Computed values

crystal  space group  case  functional  volume [Å³/atom]
rhombohedral Ga₅Al₂P₄Sb₃  R3m  (101̄0) in-plane biaxial strain of +2.4%  DFT-r2SCAN  25
trigonal Cd₃ZnSSe₃  P3m1  -  DFT-r2SCAN  26